DFT results

formula	space group	system	theory	median free path of the heat carriers [nm]	median heat-carrier speed [km/s]	median phonon scattering time for heat-carrying modes [ps]
Yb2Si2O7 (ytterbium pyrosilicate)	C2/m	T = 600 K	r²SCAN	22	3.0	5.7
FeGaRuO6	P-31c	at 300 K	r2SCAN+U	31	3.6	6.1